ωB97M-V//ωB97X-D3(BJ) predicts that the gas-phase dissociation TaCl5(AsH3)⁺ (in loosely held pieces) → TaCl5 + AsH3⁺ (remark: not checked against measurements; DFT may falsely share the charge between the ion's pieces) has a dissociation energy (T = 0 K) of 0.92 eV. HSE06 + one-dimensional multiphonon theory gives a W interstitial in hexagonal gallium nitride (total magnetization (μB): 0 for q = +4, 1 for q = +3, metastable minimum for q = +3) (remark: the carrier changes its orbital on the way; the repulsion is overstated; such values missed their lab check badly, and real capture can be far faster) a σ_p(T = 300 K) for direct multiphonon capture of a hole at a defect of charge +3 of 4.9e-23 cm², a σ_p(T = 450 K) for direct multiphonon capture of a hole at a defect of charge +3 of 6.1e-22 cm², a direct multiphonon hole capture coefficient at 300 K for the defect in charge state +3 of 4.9e-16 cm³/s and an E_a of the hole-capture cross-section σ_p(T) around 300 K (initial charge state q = +3) of 0.17 eV. transition-state theory on RPBE//r²SCAN+rVV10 gives the reaction Si2H6(g) → Si2H5* + H* (dissociative adsorption) at the two atoms of one dimer (bare Ge and bare Ge) on clean Ge(001)-2x1 with its in-plane lattice constant changed by +1.5% (2.64 nm² slab cell) (remark: r2SCAN+rVV10 missed its lab check on barriers) a log₁₀ of the rate of crossing the barrier from the gas, per free site, in s⁻¹, at p = 1 Torr and T = 300 °C of -4.6, a log₁₀ of the rate of crossing the barrier from the gas, per free site, in s⁻¹, at p = 1 Torr and T = 400 °C of -3.7 and a log₁₀ of the rate of crossing the barrier from the gas, per free site, in s⁻¹, at p = 1 Torr and T = 500 °C of -3.0. r²SCAN+rVV10 predicts that Mo(CO)6 adsorbed on a full inhibitor layer of trimethoxy(propyl)silane (bound by Si(nPr)(OMe)3 → SiC5H13O2* + CH2O* + ½ H2; 2.0 per nm²) on bare Mo(110) (1.54 nm² cell) (remark: not checked against measurements) has an adsorption energy for molecular (undissociated) adsorption, negative if favourable of -0.56 eV. transition-state theory on r²SCAN+rVV10 gives butylamine adsorbed on amorphous Si3N4 surface with 4.3 NH2 nm⁻² and 4.3 NH nm⁻² (lateral cell area: 1.16 nm²) (remark: not checked against measurements; one patch of a glass that a learned potential made; the slab has a lower form) an Arrhenius desorption activation energy of the intact molecule at 250 °C of 0.77 eV, a log10(ν_des / s⁻¹) for desorption of the intact molecule at 250 °C of 18.4, a log10 k_des (k_des in s⁻¹) for desorption of the intact molecule at 150 °C of 9.2, a log10 k_des (k_des in s⁻¹) for desorption of the intact molecule at 250 °C of 11.0, a log10 k_des (k_des in s⁻¹) for desorption of the intact molecule at 350 °C of 12.2 and a log10 k_des (k_des in s⁻¹) for desorption of the intact molecule at 450 °C of 13.0. GGA-PBEsol gives polar orthorhombic Hf0.5Zr0.5O2 (space group Pca2₁) ((101) film with ε_xx = ε_yy = +1% in the film plane, one quasirandom Hf16Zr16O64 supercell, monodomain, index 1 for the long axis, index 3 for the polarization direction relative to fluorite) (remark: not checked against measurements) an elastic constant C44 of 83 GPa, an elastic constant C55 of 82 GPa and an elastic constant C66 of 120 GPa. HSE06 on r²SCAN geometries gives an O atom (neighbours Ga at 1.83 Å (which has 4 O), Ga at 1.86 Å (3 O), In at 2.21 Å (6 O); 2.3 Å from the defect) at an O vacancy (charge 0; the missing O was bonded to 3 Ga; nearest metals Ga at 1.6 Å, Ga at 1.7 Å, Ga at 2.4 Å, Ga at 2.8 Å and Ga at 3.2 Å) in amorphous 1:4:1 indium-gallium-zinc oxide (remark: such values missed their lab check; a learned potential made the glass) a C_Q(¹⁷O) of 7.29 MHz and an EFG asymmetry parameter η of 0.26. ωB97M-V/SMD//B3LYP-D4 predicts that the third transition state in the aqueous cleavage of the Si-N bond of SiF3-NHSiH3 (a cluster model of silicon nitride) by HF with HCl (3 further explicit waters, etchant at 1 mol/L, its parts already together, associative path; at this point: Si-O forms and H transfer) has a Wiberg bond index (WBI) for the Si-N bond to the departing group of 0.48, a q_IAO(central Si) of 2.05 e, a leaving-nitrogen IAO charge of -0.95 e and a WBI of the forming Si–O bond of 0.04. r²SCAN+rVV10 gives monoclinic ZrO2 (P21/c) with uncompensated O vacancies on 1.56% of O sites (epitaxially matched to polar-phase (001) at -2% in-plane biaxial strain, oriented to minimize its own energy, Zr32O63 cell) a crystallographic density of 6.006 g/cc and an effective polar phonon frequency of 371 1/cm. transition-state theory on CCSD(T)//PBE0-D3(BJ) predicts that the gas-phase reaction Ge(NMe2)4 + H2O → Ge(NMe2)3(OH) + HNMe2 (remark: not checked against measurements; the barrier from the reactants' complex may be much higher) has a log10 of the pseudo-first-order rate constant in s⁻¹ at 100 Pa of co-reactant and 200 °C of -6.2, a log10 of the pseudo-first-order rate constant in s⁻¹ at 100 Pa of co-reactant and 300 °C of -4.6 and a log10 of the pseudo-first-order rate constant in s⁻¹ at 100 Pa of co-reactant and 400 °C of -3.5. PBEsol ΔSCF on r²SCAN+rVV10 geometries gives a C atom (bonded to 3 H and Si; one of 3 alike) of intact adsorbed SiMe3(NMe2) on clean MgO(100) surface (adsorbed at an areal density of 0.71/nm²) (remark: not checked against measurements) a C 1s core-electron binding energy (CEBE) relative to that of C with 3 H and one Si as bonded neighbours in the free Me3SiNMe2 molecule of -0.48 eV. PBEsol + Boltzmann transport gives C54 TiSi2(001) roughened by 0.5 monolayer of its own atoms on random lattice sites (mean of 2 samples, 157 Å² surface cell, with a the shortest axis and c the longest) (remark: the same calculation in r2SCAN missed its lab check on pure metals; the bare face reconstructs in this cell) a surface diffuseness 1 − p (0 = fully specular) of 0.776, a resistivity increase due to surface scattering times film thickness, per surface, for thick films, averaged over the direction of current flow of 12.79 μΩ cm nm, a thickness-normalised excess resistivity Δρ·d for one surface of a thick film, current in the [100] direction of 14.86 μΩ cm nm and a thickness-normalised excess resistivity Δρ·d for one surface of a thick film, current in the [010] direction of 10.72 μΩ cm nm.